DFT results

- SmCd₃ [Pm-3m, No. 221]: r2SCAN ω_log (r2SCAN) 6.3 meV, intrinsic London penetration depth calculated with r²SCAN 49 nm, coherence length ξ of the defect-free superconductor calculated with the r2SCAN functional 96 nm, Fermi-surface variation of the superconducting energy gap Δ calculated with r2SCAN 21 %, λ⟨ω²⟩ (r2SCAN) 61 meV²